## Cu2MnCr3Se8 in R-3m
DFT (r2SCAN) results
square root of the per-axis mean-square displacement (MSD) of Cu at 298 K: 0.100 Å
square root of the per-axis mean-square displacement (MSD) of Mn at 298 K: 0.086 Å
square root of the per-axis mean-square displacement (MSD) of Cr at 298 K: 0.085 Å
square root of the per-axis mean-square displacement (MSD) of Se at 298 K: 0.086 Å